At the LDA level, a neutral barium vacancy (V_Ba) in OsBaO3 (Pm-3m) (35-atom cell) (remark: doubtful) shows a total spin moment per cell of 0.000 μ_B. According to r²SCAN+rVV10, a tungsten dopant on a niobium site (W_Nb) in half-Heusler CoNbGe (1 in 8) (remark: doubtful: the moment doesn't fit the electron count, so bands are partly filled on this k-mesh) has a total spin moment per cell of 0.536 μ_B and a maximum site-projected spin moment of 0.074 μ_B. According to LDA, a neutral Ga-on-Se antisite (site 3 of 3) in In3GaTeSe3 (Pmn21) (32-atom cell) (remark: doubtful: the moment doesn't fit the electron count, so bands are partly filled on this k-mesh) has a total spin moment per cell of 0.675 μ_B and a maximum site-projected spin moment of 0.212 μ_B. According to DD-PBE0, an iron dopant on a selenium site (Fe_Se) (site 1 of 2) in rhombohedral indium(II) selenide (1 in 14) has a total spin moment per cell of 2 μ_B and a maximum site-projected spin moment of 3.015 μ_B.